Computed values

zircon-type holmium orthovanadate / HSE06+D3 / formation energy -3.15 eV/atom